{"formula": "melt-quenched amorphous Si0.672C0.328:H (33 at.% H, density 2.307 g/cm³)", "xc": "r²SCAN+rVV10", "remark": "a learned potential made the glass", "Young's modulus [GPa]": 120, "mean bond length [Å]": 2.079, "formation energy [eV/atom]": 0.139, "pressure [GPa]": 3.7}
{"formula": "melt-quenched amorphous BiTiGaTeOx (Bi:Ti:Ga:Te = 17:13:6:64)", "xc": "r²SCAN with HSE06's shift", "remark": "a learned potential made the glass", "calculated Tauc gap [eV]": 3.59, "refractive index at 633 nm": 2.227}
{"formula": "melt-quenched amorphous SiMgOx (Si:Mg = 63.5:36.5)", "xc": "DFT-HSE06", "remark": "a learned potential made the glass", "calculated gap with tail states [eV]": 5.48}
{"formula": "melt-quenched amorphous (In0.52Ga0.48)2O3", "xc": "r²SCAN+rVV10", "remark": "a learned potential made the glass", "density [g/cm³]": 6.179, "Young's modulus [GPa]": 112, "mean coordination of the cations": 5.21, "mean bond length [Å]": 2.050, "formation energy [eV/atom]": -1.89}
{"formula": "melt-quenched amorphous HfZrTaOx (Hf:Zr:Ta = 37:36:27)", "xc": "DFT-r2SCAN", "remark": "a learned potential made the glass", "static dielectric constant": 20.1}
{"formula": "melt-quenched amorphous SiC (atomic ratio Si:C = 87:13, density 2.498 g/cm³)", "xc": "r²SCAN+rVV10", "remark": "a learned potential made the glass", "Young's modulus [GPa]": 139, "mean bond length [Å]": 2.243, "formation energy [eV/atom]": 0.256, "pressure [GPa]": 0.067}
{"formula": "melt-quenched amorphous Al-La-Y-O-N (cation ratio Al:La:Y = 82:10:8, N/(N+O) = 0.32)", "xc": "r²SCAN+rVV10", "remark": "a learned potential made the glass", "density [g/cm³]": 3.757, "Young's modulus [GPa]": 150, "mean coordination of the cations": 4.65, "mean bond length [Å]": 1.993, "formation energy [eV/atom]": -2.67}
{"formula": "amorphous Al50La50 oxide", "xc": "DFT-r2SCAN", "remark": "a learned potential made the glass", "calculated gap with tail states [eV]": 4.03}